formula	case	functional	remark	theoretical band-gap change ΔE_g for jellium hole doping of the pure host to the same carrier concentration [eV]	optical bandgap increase of the undoped host with as many holes in a homogeneous neutralizing background [eV]	Drude effective mass of the pure host with as many valence-band holes on a homogeneous negative background [mₑ]	unscreened plasma energy of the pristine host with as many holes and a uniform compensating background charge [eV]
F-43m GaAs containing 6.9×10²⁰ cm⁻³ of C_As defects (3.12% of As sites)	regularly spaced neutral dopants, constrained to the pristine r2SCAN cell, no SO coupling	r2SCAN meta-GGA	the same calculation in HSE06 missed its lab check	0.006	0.422	0.411	1.52